Within r2SCAN+rVV10, Immm Nb3B4(001) on Pca21 ZrO2(100) is found to have a shortest nearest-neighbor distance across the interface of 2.01 Å and an interface dipole of -0.55 eV.

hexagonal ZnO (0001)A covered by hexagonal Co (0001) was studied in r2SCAN+rVV10, where its shortest nearest-neighbor distance across the interface equals 1.91 Å and its interface dipole equals -0.34 eV.

Within r2SCAN+rVV10, rhombohedral CuRhO$_{2}$ (10$\bar{1}$4) covered by cubic ZrRu (110) is found to have a shortest nearest-neighbor distance across the interface of 1.93 Å.

Within r2SCAN+rVV10, orthorhombic antiperovskite Ba$_{3}$GeO (010) covered by tetragonal Pd$_{4}$S (100) is found to have a shortest nearest-neighbor distance across the interface of 3.02 Å and an interface dipole of 3.33 eV.